Calculated properties

SiCl₄* dissociation to SiCl₃* + Cl* over Si-precovered, Si-terminated TaSi₂(101̄2) (11.8 adatoms/nm²), 1.53 nm² of surface per periodic cell by r2SCAN+rVV10//rev-vdW-DF2 (remark: the same calculation in rev-vdW-DF2 missed its lab check on clean surfaces' barriers; DFT didn't follow the whole path; it binds differently on the clean surface) -> TS energy shift, covered minus clean surface, gas-referenced 0.03 eV
the reaction Ru(C2H5)Cp(CO)2* → Ru(C2H4)Cp(CO)2* + H* on Ru(10-15) precovered with 1.8 (Cp) per nm², 1.69 nm² cell by rev-vdW-DF2 (remark: this method missed its lab check on clean surfaces' barriers; the barrier may be far too high, as the path may not begin at the reactant's lowest pose; it binds differently on the clean surface) -> TS energy shift, covered minus clean surface, gas-referenced 0.29 eV
reaction SiH4* + F* → SiH3* + HF* on Si-terminated IrSi(011) (axes b < a < c) precovered with 5.1 F per nm², 1.57 nm² of surface per periodic cell by RPBE//rev-vdW-DF2 (remark: the barrier may be too high, as the path starts above the reactants' lowest state; DFT didn't follow the whole path; the clean surface's value is doubtful) -> TS energy shift, covered minus clean surface, gas-referenced 0.91 eV
the reaction SiH3Cl* → SiH3* + Cl* on Co/Si-terminated CoSi(100) precovered with 1.3 iPr-amd per nm², 1.56 nm² cell, iPr-amd: N,N'-diisopropylacetamidinate by optB88-vdW//rev-vdW-DF2 (remark: the same calculation in rev-vdW-DF2 missed its lab check on clean surfaces' barriers; the barrier may be too high, as the path starts above the reactants' lowest state; the clean surface's value is doubtful; the clean surface's cell may differ in width) -> TS energy shift, covered minus clean surface, gas-referenced 0.11 eV
MoO₂Br₂* dissociation to MoO₂Br* + Br* on CH₃/Mo(321) with 7.2 CH₃ species/nm², 1.11 nm² of surface per periodic cell by RPBE//rev-vdW-DF2 (remark: the layer rearranges into a higher form than its reference, and a lower one may exist; the search may have missed a lower arrangement of the layer; the clean surface's value is doubtful; further bonds break past the saddle) -> TS energy shift, covered minus clean surface, gas-referenced 4.16 eV
MoO₂Br₂* → MoO₂Br* + Br* on Mo-precovered, Si-terminated tetragonal MoSi₂(112) (19.4 Mo/nm²), 1.24 nm² of surface per periodic cell by r2SCAN+rVV10//rev-vdW-DF2 (remark: the same calculation in rev-vdW-DF2 missed its lab check on clean surfaces' barriers; the surface itself rearranges; the layer rearranges into a lower form than its reference; only an estimate, as no saddle converged; the clean surface's value is doubtful) -> TS energy shift, covered minus clean surface, gas-referenced -4.67 eV
HCHO* decomposition to HCO* + H* over Ir(111) in the presence of coadsorbed ethylcyclopentadienyl (EtCp) at 1.9 nm⁻², 1.61 nm² of surface per periodic cell by r2SCAN+rVV10//rev-vdW-DF2 (remark: the same calculation in rev-vdW-DF2 missed its lab check on clean surfaces' barriers; the saddle is mainly another motion than the bond's breaking; the clean surface's cell may differ in width; the clean surface's value is doubtful) -> TS energy shift, covered minus clean surface, gas-referenced -0.01 eV
reaction Ni(iPr-dad)2* → Ni(CH3CH(CH3)NCHCHNC(CH3)CH3)(iPr-dad)* + H* on Ni/Si-terminated NiSi(111) precovered with 2.6 H per nm², 1.54 nm² cell, iPr-dad: 1,4-diisopropyl-1,4-diazabutadiene by optB88-vdW//rev-vdW-DF2 (remark: the same calculation in rev-vdW-DF2 missed its lab check on clean surfaces' barriers; it binds differently on the clean surface) -> TS energy shift, covered minus clean surface, gas-referenced 0.44 eV
Al(CH₃)₂Cl* → Al(CH₃)Cl* + CH₃* over NiAl(110) terminated by Al and Ni, acac precoverage 2.4 nm⁻², 1.64 nm² cell, acac: acetylacetonate by optB88-vdW//rev-vdW-DF2 (remark: the same calculation in rev-vdW-DF2 missed its lab check on clean surfaces' barriers; the saddle has no imaginary mode on a rigid slab; the clean surface's cell may differ in width) -> TS energy shift, covered minus clean surface, gas-referenced 0.23 eV
the reaction TiCpCl3* → TiCpCl2* + Cl* on Si-terminated C54-TiSi2(111) precovered with 5.1 I per nm², 1.36 nm² cell by optB88-vdW//rev-vdW-DF2 (remark: the same calculation in rev-vdW-DF2 missed its lab check on clean surfaces' barriers; it binds differently on the clean surface) -> TS energy shift, covered minus clean surface, gas-referenced 0.00 eV
reaction Rh(MeCp)(chd)* → Rh(chd)* + (MeCp)* on Rh(111) precovered with 7.6 O per nm², 1.57 nm² cell, chd: 1,3-cyclohexadiene by rev-vdW-DF2 (remark: this method missed its lab check on clean surfaces' barriers; the layer has a lower arrangement that the search missed; the search may have missed a lower arrangement of the layer; the clean surface's value is doubtful; it binds differently on the clean surface) -> TS energy shift, covered minus clean surface, gas-referenced 0.96 eV
reaction SiH₃Cl* → SiH₃* + Cl* on Ni-terminated δ-Ni₂Si(100) (axes b < a < c) precovered with 13.4 Si per nm², 1.05 nm² of surface per periodic cell by RPBE//rev-vdW-DF2 (remark: it binds differently on the clean surface) -> TS energy shift, covered minus clean surface, gas-referenced 1.30 eV
N₂* → 2 N* on Si-terminated NbSi₂(101̄2) with 15.6 Si atoms per nm² preadsorbed, 1.53 nm² of surface per periodic cell by r2SCAN+rVV10//rev-vdW-DF2 (remark: the same calculation in rev-vdW-DF2 missed its lab check on clean surfaces' barriers; the layer has a lower arrangement that the search missed; the barrier may be far too high, as the path may not begin at the reactant's lowest pose; the layer is metastable; it binds differently on the clean surface) -> TS energy shift, covered minus clean surface, gas-referenced 0.29 eV
Cl transfer to the surface (Al(CH₃)₂Cl* → Al(CH₃)₂* + Cl*) on the Al-terminated RuAl(100) slab with a preadsorbed F layer of 13.0 atoms nm⁻², 1.07 nm² of surface per periodic cell by rev-vdW-DF2 (remark: this method missed its lab check on clean surfaces' barriers; the layer rearranges into a higher form than its reference, and a lower one may exist; it binds differently on the clean surface) -> TS energy shift, covered minus clean surface, gas-referenced 0.13 eV
reaction SiH2Cl2* → SiHCl2* + H* on Si-terminated MnP-type RhSi(011) (axes b < a < c) precovered with 4.4 PF3 per nm², 1.58 nm² of surface per periodic cell by optB88-vdW//rev-vdW-DF2 (remark: the same calculation in rev-vdW-DF2 missed its lab check on clean surfaces' barriers; it binds differently on the clean surface) -> TS energy shift, covered minus clean surface, gas-referenced 0.54 eV
elementary step AlCl₃* → AlCl₂* + Cl* on RhAl(110) (Al/Rh termination, Rh precoverage 15.8 nm⁻²), 1.01 nm² of surface per periodic cell by rev-vdW-DF2 (remark: this method missed its lab check on clean surfaces' barriers; the clean surface's value is doubtful) -> TS energy shift, covered minus clean surface, gas-referenced -0.36 eV
reaction Si2H6* → 2 SiH3* on Ru/Si-terminated CsCl-type RuSi(110) precovered with 14.4 Si per nm², 0.97 nm² of surface per periodic cell by rev-vdW-DF2 (remark: this method missed its lab check on clean surfaces' barriers; the surface itself rearranges; it binds differently on the clean surface) -> TS energy shift, covered minus clean surface, gas-referenced 2.68 eV
reaction Ni(CH2CHCH2)(Cp)* → Ni(CH2CHCH)(Cp)* + H* on Si-terminated NiSi2(111) precovered with 15.6 Ni per nm², 1.15 nm² of surface per periodic cell by RPBE//rev-vdW-DF2 (remark: it binds differently on the clean surface) -> TS energy shift, covered minus clean surface, gas-referenced -0.15 eV
SiH₃N(CH₃)₂* → SiH₂N(CH₃)₂* + H* on Cl-precovered, Si-terminated tetragonal WSi₂(112) (8.0 Cl/nm²), 1.24 nm² of surface per periodic cell by rev-vdW-DF2 (remark: this method missed its lab check on clean surfaces' barriers; the layer has a lower arrangement that the search missed; the surface itself rearranges; may include a further rebuilding of the surface; it binds differently on the clean surface) -> TS energy shift, covered minus clean surface, gas-referenced 2.05 eV
the reaction H2* + I* → HI* + H* on Al/Sc-terminated Al3Sc(111) precovered with 6.0 I per nm², 1.16 nm² cell by optB88-vdW//rev-vdW-DF2 (remark: the same calculation in rev-vdW-DF2 missed its lab check on clean surfaces' barriers; the barrier may be too high, as the path starts above the reactants' lowest state; it binds differently on the clean surface) -> TS energy shift, covered minus clean surface, gas-referenced 0.57 eV
Cu(hfac)(cod)* → Cu(cyclo[CCH₂CH₂CHCHCH₂CH₂CH])(hfac)* + H* on the Al-terminated θ-CuAl₂(001) surface with 3.8 C₂H₅ nm⁻² preadsorbed, 1.83 nm² cell, cod: 1,5-cyclooctadiene, hfac: hexafluoroacetylacetonate by RPBE//rev-vdW-DF2 (remark: the barrier may be too high, as the path starts above the reactants' lowest state; the surface itself rearranges; the layer rearranges into a higher form than its reference, and a lower one may exist; the clean surface was searched harder than the layer; it binds differently on the clean surface) -> TS energy shift, covered minus clean surface, gas-referenced 2.45 eV
reaction MoF₆* → MoF₅* + F* on Si-terminated Mo₃Si(110) precovered with 14.8 F per nm², 1.35 nm² of surface per periodic cell by RPBE//rev-vdW-DF2 (remark: the layer has a lower arrangement that the search missed; the saddle has no imaginary mode on a rigid slab; the surface itself rearranges; the layer rearranges into a higher form than its reference, and a lower one may exist; may include a further rebuilding of the surface; it binds differently on the clean surface) -> TS energy shift, covered minus clean surface, gas-referenced 1.36 eV
reaction Co(iPr-amd)2* → Co(CH3CH(CH3)NC(CH2)NCH(CH3)CH3)(iPr-amd)* + H* on Si-terminated CoSi2(111) precovered with 0.7 iPr-amd per nm², 1.49 nm² cell, iPr-amd: N,N'-diisopropylacetamidinate by RPBE//rev-vdW-DF2 (remark: the barrier may be far too high, as the path may not begin at the reactant's lowest pose; the clean surface was searched harder than the layer; may be bound too weakly, as this method favours another spin; it binds differently on the clean surface; the top lies below the separated reactants or products) -> TS energy shift, covered minus clean surface, gas-referenced 0.03 eV
Pt(PF₃)* → Pt* + PF₃* on the Si-terminated PtSi(011) surface (b < a < c setting) with 10.1 Si nm⁻² preadsorbed, 1.58 nm² of surface per periodic cell by r2SCAN+rVV10//rev-vdW-DF2 (remark: the same calculation in rev-vdW-DF2 missed its lab check on clean surfaces' barriers; the saddle has no imaginary mode on a rigid slab; it binds differently on the clean surface) -> TS energy shift, covered minus clean surface, gas-referenced -0.89 eV